DFT results

YCF in C2/m was studied in r2SCAN+rVV10, where its E_form equals -2.17 eV/atom.
Dy2SiTe in C2/m was studied in DFT (PBEsol), where its E_form equals -1.11 eV/atom.
Ti3AlC in Pm-3m was studied in DFT (PBE), where its E_form equals -0.60 eV/atom.
Within DFT (r2SCAN), Zr5Ga3Si in P63/mcm is found to have an E_form of -0.67 eV/atom.
Within hybrid DFT (HSE06), TlAuS2 in P4/mbm is found to have an E_form of -0.18 eV/atom.
Zn(OH)2·3H2O in P1 was studied in r2SCAN+rVV10, where its E_form equals -1.13 eV/atom.
Within DFT (r2SCAN), OsVO4 in I41md is found to have an E_form of -1.86 eV/atom.
TiO2 in Pbcn was studied in DFT (r2SCAN), where its E_form equals -3.31 eV/atom. In experiments on TiO2 (phase not stated), the formation enthalpy is -944.7 kJ/mol (298 K).
BiSnBr2 in P21/m was studied in r2SCAN+rVV10, where its E_form equals -0.57 eV/atom.
V5W7Os4 in P2 was studied in DFT (PBE), where its E_form equals -0.16 eV/atom.
Within r2SCAN+rVV10, Ca4Pb3Te2I10 in P-3m1 is found to have an E_form of -1.38 eV/atom.
Within hybrid DFT (HSE06), SrHfTa2O8 in P2/c is found to have an E_form of -3.21 eV/atom.